{"compound": "tetragonal TlGaSeTe", "space_group": "P4/mbm", "method": "MACE-MPA-0 (machine-learned potential)", "mean atomic volume [Å3/atom]": 30.5}